[PBEsol] orthorhombic hafnium titanium ruthenium oxide (HfTi2RuO8) [Pmmm] (remark: not the ground state): DOS within ~0.4 eV of E_F = 0.270 states/eV per atom, degree of spin polarisation around E_F = -60.19 %, maximum site-projected spin moment = 1.160 μ_B
[HSEsol] monoclinic ruthenium cobalt nickel germanide (Ru2CoNiGe4) [Cm], (010) face, 7.5 Å thin film (remark: doubtful: it includes the strain energy of another functional's geometry): surface energy = 1.93 J/m2
[HISS] TaFePt2 [I4/mmm], (100) surface, 3.8 Å film (remark: doubtful): electron work function = 4.90 eV
[r2SCAN] cubic MgRhCuSn intermetallic [F-43m], (110) face, 11.1 Å thin film: DOS within ~0.2 eV of E_F = 0.402 states/eV per atom
[MACE-MPA-0 (machine-learned potential)] orthorhombic scandium indium nitride (Sc4In3N7) [Imm2], As_N defect (site 3 of 7), 1 out of 14: substitutional energy = 3.36 eV
[PBEsol] Sr3SSe2 [Immm], neutral Se vacancy, 30-atom cell: calculated width of the largest electronic gap close to E_F = 1.766 eV, calculated E_LUMO − E_HOMO = 0.000 eV
[HSE06] tetragonal lanthanum nickel oxide (La4Ni3O8) [I4/mmm], Cu_Ni defect (site 2 of 2), 1 out of 6: total magnetic moment per cell = 3 μ_B, maximum site-projected spin moment = 0.890 μ_B
[r2SCAN+D3(BJ)] monoclinic cadmium tin zinc oxide (Cd2Sn3ZnO6) [Cm]: lattice parameter a = 14.26 Å, b = 5.497 Å, cell parameter along the c axis = 5.445 Å
[r2SCAN] perovskite VYO3 [Pnma], (001) face, 7.8 Å thin film: magnetic moment per atom = 0.40 μB/atom
[HSE06] hexagonal titanium ruthenium phosphide (TiRuP) [P-62m], (10-10) face, 16.1 Å thin film: DOS within ~0.2 eV of E_F = 0.439 states/eV per atom
[PBEsol] Hf6PdAs2 [P31m], neutral As vacancy, 27-atom cell: DOS within ~0.4 eV of E_F = 0.790 states/eV per atom
[HISS] MnPdNiGa [I-4m2], (100) surface, 9.5 Å film: electron work function = 4.29 eV
[HSE06] tetragonal manganese titanium oxide (MnTi2O4) [I41/amd] (remark: doubtful): maximum site-projected spin moment = 4.428 μ_B
[PBEsol] rhombohedral BaTiO3 [R3m], Co substituting for Ti, 1 in 9: total magnetic moment per cell = 5 μ_B, maximum site-projected spin moment = 2.962 μ_B
[PBEsol] rhombohedral CsHSe [R3m]: ΔE_f = -0.72 eV per atom; vs lab value: CsHSe (Pm-3m): formation enthalpy = -36.7 kcal/mol (298 K)
[PBEsol] triclinic strontium calcium silver oxide (SrCaAg2O4) [P-1]: aggregate compressional wave velocity V_P = 5.004 km s⁻¹, S-wave velocity of the polycrystalline material = 2.578 km s⁻¹, Debye temperature Θ_D from the average sound velocity = 355.4 K
[LDA] monoclinic Ba2SiS4 [P21/m], Ga_Si defect, 1 out of 4 (remark: doubtful: it includes the strain energy of another functional's geometry): substitutional energy = 1.65 eV
[optB88-vdW] hexagonal InSc4GeC2 [P-6m2], neutral Ge_i defect, 32-atom supercell, referenced to the pure elements (remark: doubtful: it includes the strain energy of another functional's geometry): defect formation enthalpy ΔH_f = 1.68 eV
[r2SCAN] NiSn6Bi [C2/m], (110) surface, 10.3 Å film: average nearest-neighbor distance ⟨d_NN⟩ = 2.644 Å, z_max − z_min of the slab's atomic positions = 8.846 Å, minimum distance between any two atoms = 2.434 Å
[SevenNet-l3i5 (machine-learned potential)] YPdGe2 [Cmcm] (remark: without LO-TO splitting): ω_max(Γ) = 244 cm⁻¹
[HSE06] tetragonal LaAuAl3Ga3 intermetallic [P4mm]: calculated energy gap = 0.00 eV
[r2SCAN] In4GaTe3Se2 [R-3m]: calculated energy gap = 0.00 eV
[r2SCAN] HfNi11P [C2/m], neutral Ni vacancy (next to 1 Hf, 12 Ni and 1 P), 26-atom cell, from the pure elements: defect formation enthalpy ΔH_f = 1.17 eV
[HSE03] orthorhombic lanthanum nickel sulfide (La2NiS) [Cmcm]: DOS within ~0.4 eV of E_F = 0.639 states/eV per atom